Calculated properties

bare monoclinic HfO2(-111), surface O atom (bonded to 2 Hf, and to Hf of the adsorbate; level with the adsorbate-free surface's top heavy atom) beside the adsorbed product of the step Hf(NMe2)4 → Hf(NMe2)3* + NMe2*, coverage 0.76 per nm² by PBEsol ΔSCF on r2SCAN+rVV10 geometries (remark: its lab check passed, but had no case like this; the product may have lower forms) -> core-level O 1s binding energy (from the vacuum level of the adsorbate-free surface, calibrated to one measured line) 535.50 eV, core-level O 1s binding-energy shift (relative to the substrate's own line) -0.15 eV
non-crystalline SiO$_{2}$ carrying 4.1 OH per nm² of surface, O atom (in ClH2OSi; bonded to H and Si; donating an H bond to O) of the adsorbed product of the step O-SiHCl2* + H2O → O-SiHCl(OH)* + HCl (earlier: SiHCl3 binds at O-H and loses Cl as HCl), coverage 0.69 per nm² by r2SCAN ΔSCF on r2SCAN+rVV10 geometries (remark: its lab check passed, but had no case like this; one small patch, and a learned potential made the glass; the surface is metastable, as it has a lower form; the product may have lower forms) -> core-level O 1s binding energy (from the vacuum level of the adsorbate-free surface, calibrated to one measured line) 538.26 eV, core-level O 1s binding-energy shift (relative to the substrate's own line) 0.06 eV, initial-state part of the O 1s shift (relative to the substrate's own line) -0.38 eV, final-state (screening) part of the O 1s shift (relative to the substrate's own line) 0.44 eV
Ru(0001), with a quarter layer of O in hcp hollows (2×2), surface O atom (bonded to Ru, and to Si of the adsorbate; 0.8 Å above the adsorbate-free surface's top heavy atom) beside reacted SiH2(NMe2)2 (split into C4H12N2Si (on O and Ru) and 2 × H (on Ru)), coverage 0.99 per nm² by r2SCAN ΔSCF on r2SCAN+rVV10 geometries (remark: its lab check passed, but had no case like this; other products may be lower) -> core-level O 1s binding energy (from the Fermi level, calibrated to one measured line) 529.28 eV
monoclinic ZrO$_{2}$($\bar{1}$11) hydroxylated to 4.5 bridged OH groups/nm², surface O atom (bonded to 3 Zr, and to Hf of the adsorbate; 1.1 Å below the adsorbate-free surface's top heavy atom) beside the adsorbed product of the step O-H* + HfCl4 → O-HfCl3* + HCl, coverage 0.75 per nm² by HSE06 ΔSCF on r2SCAN+rVV10 geometries (remark: its lab check passed, but had no case like this; the product may have lower forms) -> core-level O 1s binding energy (from the vacuum level of the adsorbate-free surface, calibrated to one measured line) 534.48 eV, core-level O 1s binding-energy shift (relative to the substrate's own line) -0.16 eV
non-crystalline Al$_{2}$O$_{3}$ carrying 7.2 OH per nm² of surface, surface O atom (bonded to 3 Al, and to Al of the adsorbate; 1.6 Å below the adsorbate-free surface's top heavy atom) beside reacted AlMe3 (split into C2H6Al (on O) and CH3 (on Al)), coverage 0.90 per nm² by HSE06 ΔSCF on r2SCAN+rVV10 geometries (remark: its lab check passed, but had no case like this; one small patch, and a learned potential made the glass; the surface is metastable, as it has a lower form; other products may be lower) -> core-level O 1s binding energy (from the vacuum level of the adsorbate-free surface, calibrated to one measured line) 536.17 eV, core-level O 1s binding-energy shift (relative to the substrate's own line) 0.18 eV
adsorbate-free Pd(111), O atom (in ClMoO2; bonded to Mo, and to Pd of the surface) of the adsorbed product of the step MoO2Cl2 → MoO2Cl* + Cl*, coverage 0.95 per nm² by r2SCAN ΔSCF on r2SCAN+rVV10 geometries (remark: its lab check passed, but had no case like this; the product may have lower forms) -> core-level O 1s binding energy (from the Fermi level, calibrated to one measured line) 529.70 eV
non-crystalline InGaZnO$_{4}$ carrying 6.9 OH per nm² of surface, surface O atom (bonded to Ga, and to Si of the adsorbate; 0.3 Å below the adsorbate-free surface's top heavy atom; one of 2 alike) beside the adsorbed product of the step O-H* + O-SiH3* → (O)2SiH2* + H2 (earlier: SiH3(NiPr2) binds at O-H and loses NiPr2 as HNiPr2), coverage 0.86 per nm² by r2SCAN ΔSCF on r2SCAN+rVV10 geometries (remark: its lab check passed, but had no case like this; one small patch, and a learned potential made the glass; the surface is metastable, as it has a lower form; the product may have lower forms) -> core-level O 1s binding energy (from the vacuum level of the adsorbate-free surface, calibrated to one measured line) 535.71 eV, core-level O 1s binding-energy shift (relative to the substrate's own line) 1.16 eV, initial-state part of the O 1s shift (relative to the substrate's own line) 0.02 eV, final-state (screening) part of the O 1s shift (relative to the substrate's own line) 1.14 eV
(0001)-oriented wurtzite-phase ZnO, surface-hydroxylated to 5.6 bridging OH groups/nm², surface O atom (bonded to H and 2 Zn; accepting an H bond from O; 0.1 Å above the adsorbate-free surface's top heavy atom) beside reacted HF (split into F (on Zn) and H (on O)), coverage 0.92 per nm² by HSE06 ΔSCF on r2SCAN+rVV10 geometries (remark: its lab check passed, but had no case like this; the slab has an unscreened polarization field; the slab's own field lowers the top's lines by roughly 0.2 eV against the substrate's; other products may be lower) -> core-level O 1s binding energy (from the vacuum level of the adsorbate-free surface, calibrated to one measured line) 534.66 eV, core-level O 1s binding-energy shift (relative to the substrate's own line) 1.55 eV
amorphous Al2O3 on bixbyite In2O3(001), mean line of the regular O atoms inside the bixbyite In2O3 in a stack by r2SCAN ΔSCF on HSE06 geometries (remark: one small model of the interface) -> core-level O 1s binding energy (from the valence band maximum of bixbyite In2O3, calibrated to one measured line) 527.84 eV
bare rutile SnO2(110) by HSE06 ΔSCF on r2SCAN+rVV10 geometries (remark: its lab check passed, but had no case like this) -> core-level O 1s binding energy (interior line, about 6 Å deep, from the vacuum level, calibrated to one measured line) 537.00 eV
amorphous HfO$_{2}$ sandwiched between TiN(001) electrodes, O atom (bonded to 2 Hf at 2.00 Å and 1 Ti at 2.04 Å; 2.9 Å from the defect's centre; 2.0 Å into the amorphous HfO2 from the electrode's outer plane) at O on N's site (in the electrode's outer plane) in a stack by r2SCAN ΔSCF (remark: atoms' shifts narrowly missed their lab check; one small model of the interface; the stack has a lower, rebuilt form; the oxide's binding energies are probably too high) -> core-level O 1s binding energy (from the Fermi level, calibrated to one measured line) 530.97 eV
H-terminated Si(111) (one H per top-layer Si atom), O atom (bonded to Ru, and to Si of the surface; one of 2 alike) of intact adsorbed RuO4, coverage 0.87 per nm² by r2SCAN ΔSCF on r2SCAN+rVV10 geometries (remark: its lab check passed, but had no case like this; at best metastable, as a reacted form is lower; a bond of the surface opens; less sure, as electrons probably drifted into a level that the hole pulls down) -> core-level O 1s binding energy (from the vacuum level of the adsorbate-free surface, calibrated to one measured line) 535.68 eV